DFT results

According to RPBE, W at the Σ11 (113)[11̄0] STGB of Rh (fcc) (1.19 solute atoms per nm²) (remark: the same calculation in r2SCAN missed its lab check; the solute's site lies off the boundary plane) has a segregation energy from its most stable site in bulk Rh (negative if bound) (most stable site) of -0.01 eV.